First-principles data

Calculations on Ca6AgGa2 (P42/mnm) with r²SCAN yield a mean Bader charge (Ca) of 1.20 e, a mean Bader charge (Ag) of -1.56 e and a mean Bader charge (Ga) of -2.84 e.
Calculations on CdSe (P63mc) with r2SCAN+rVV10 yield a mean Bader charge (Cd) of 0.81 e and a mean Bader charge (Se) of -0.81 e.
Calculations on YNi3AlB (P6/mmm) with r²SCAN yield a mean Bader charge (Y) of 1.67 e, a mean Bader charge (Ni) of -0.90 e, a mean Bader charge (Al) of 1.40 e and a mean Bader charge (B) of -0.35 e.
Calculations on Sr2Pt4ZnGe3 (P-4m2) with r²SCAN yield a mean Bader charge (Sr) of 1.44 e, a mean Bader charge (Pt) of -1.05 e, a mean Bader charge (Zn) of 0.42 e and a mean Bader charge (Ge) of 0.30 e.
With r2SCAN+rVV10, we obtain for C12H12N2O16Yb2 (P-1) a mean Bader charge (N) of -1.29 e, a mean Bader charge (H) of 0.28 e, a mean Bader charge (Yb) of 2.29 e, a mean Bader charge (C) of 1.25 e and a mean Bader charge (O) of -1.27 e.
With r²SCAN, we obtain for CsNaH2 (P4/nmm) a mean Bader charge (Cs) of 0.76 e, a mean Bader charge (Na) of 0.82 e and a mean Bader charge (H) of -0.79 e.
Calculations on La3Pd4As4 (Immm) with r²SCAN yield a mean Bader charge (La) of 1.62 e, a mean Bader charge (Pd) of -0.54 e and a mean Bader charge (As) of -0.68 e.
Calculations on Fr4CrS4 (P42/nmc) with r2SCAN+rVV10 yield a mean Bader charge (Fr) of 0.80 e, a mean Bader charge (Cr) of 1.38 e and a mean Bader charge (S) of -1.14 e.
With r2SCAN+rVV10, we obtain for C15H9NO4 (P-1) a mean Bader charge (C) of 0.14 e, a mean Bader charge (H) of 0.10 e, a mean Bader charge (O) of -0.84 e and a mean Bader charge (N) of 0.35 e.
Calculations on Ra4AsI5 (Immm) with r2SCAN+rVV10 yield a mean Bader charge (Ra) of 1.47 e, a mean Bader charge (As) of -1.94 e and a mean Bader charge (I) of -0.79 e.
With r²SCAN, we obtain for Ni23B6 (Fm-3m) a mean Bader charge (Ni) of 0.07 e and a mean Bader charge (B) of -0.28 e.
Calculations on BaCoO2 (P3121) with r2SCAN+U yield a mean Bader charge (Ba) of 1.53 e, a mean Bader charge (Co) of 1.23 e and a mean Bader charge (O) of -1.38 e.